Simulation summary

[SOGGA] hexagonal Ta₂WMoSe₈ (space group No. 187) (remark: doubtful: it includes the strain energy of another functional's geometry): formation energy = -0.72 eV per atom
[DFT-PBEsol] rhombohedral CdSn₃Te₄ (space group No. 166): formation energy = -0.28 eV per atom
[WC] PbHg2Zn3Se6 (space group Pmm2) (remark: doubtful: it includes the strain energy of another functional's geometry): formation energy = -0.39 eV per atom
[DFT-r2SCAN] cubic WCo₂ (space group No. 227): formation energy = 0.09 eV per atom
[PET-OMat-S (machine-learned potential)] cubic Ni₂CuPb (space group No. 225): formation energy = 0.18 eV per atom
[DFT-HSE06] IrSi (space group Pmmn) (remark: doubtful: it includes the strain energy of another functional's geometry): formation energy = -0.71 eV per atom; vs lab value: IrSi (Pnma): formation enthalpy = -134 kJ/mol (298 K)
[PET-OMat-S (machine-learned potential)] 211 MAX phase Nb₂AlC: formation energy = -0.53 eV per atom
[DFT-PBEsol] triclinic NaLiInGaS₄ (space group No. 1): formation energy = -0.86 eV per atom
[HSE06+D3(BJ)] ZrTiSe2Te2 (space group P3m1) (remark: doubtful: it includes the strain energy of another functional's geometry): formation energy = -1.14 eV per atom
[DFT-r2SCAN] Ca4ZnCu5Al2 (space group Amm2): formation energy = -0.21 eV per atom
[PET-OMat-S (machine-learned potential)] hexagonal NiCo₆Ge (space group No. 187): formation energy = -0.04 eV per atom
[DFT-r2SCAN] rhombohedral Ga₂In₅As₂Sb₅ (space group No. 160): formation energy = -0.26 eV per atom
[DFT (LDA)] Cs2SnF6 (space group Fm-3m): formation energy = -3.11 eV per atom
[DFT-PBEsol] tetragonal TiCo₂P₂ (space group No. 139): formation energy = -0.88 eV per atom
[DFT-PBEsol] Ag2CdSiS4 (space group Pmn21): formation energy = -0.47 eV per atom
[r2SCAN+rVV10] rhombohedral Sc₂Y₂GaN₅ (space group No. 166): formation energy = -1.69 eV per atom
[r2SCAN+rVV10] RhCo3Ag2 (space group Amm2) (remark: doubtful: it includes the strain energy of another functional's geometry): formation energy = 0.32 eV per atom
[DFT-r2SCAN] tetragonal Ti₅ZnSi₂ (space group No. 139): formation energy = -0.33 eV per atom
[PET-OMat-S (machine-learned potential)] tetragonal TaFe₆Ga (space group No. 123): formation energy = -0.07 eV per atom
[r2SCAN+rVV10] monoclinic Nb₃NiO₈ (space group No. 8): formation energy = -2.58 eV per atom
[DFT (LDA)] BiTaO4 (space group Pnna) (remark: doubtful: it includes the strain energy of another functional's geometry): formation energy = -2.56 eV per atom
[r2SCAN-L] hexagonal Zr₄InCdC₂ (space group No. 187) (remark: doubtful: it includes the strain energy of another functional's geometry): formation energy = -0.70 eV per atom
[MACE-MPA-0 (machine-learned potential)] orthorhombic Ge₃Si₂C₃ (space group No. 42): formation energy = 0.30 eV per atom
[DFT-PBEsol] Na2TaVS4 (space group P-62m): formation energy = -1.19 eV per atom
[LAK] BaSrAgBi (space group F-43m): formation energy = -0.67 eV per atom
[r2SCAN+rVV10] rhombohedral Ca₄As₂BrI (space group No. 166): formation energy = -1.80 eV per atom
[DFT-r2SCAN] tetragonal HfGeSe₄ (space group No. 88): formation energy = -0.70 eV per atom
[DFT-r2SCAN] SrB2S4 (space group R-3): formation energy = -1.11 eV per atom
[mBEEF] trigonal Sr₃ZrFeRuO₉ (space group No. 156) (remark: doubtful: it includes the strain energy of another functional's geometry): formation energy = -2.61 eV per atom
[PET-OMat-S (machine-learned potential)] Mn2FeGaN (space group P4/mmm) (remark: doubtful: it relaxed to a cell whose proportions differ from the given one's by over 8%): formation energy = -0.29 eV per atom
[PET-OMat-S (machine-learned potential)] monoclinic Zn₃CdSe₄ (space group No. 8): formation energy = -0.67 eV per atom
[PET-OMAD-S (machine-learned potential)] monoclinic SnGeSe₂ (space group No. 5): formation energy = -0.33 eV per atom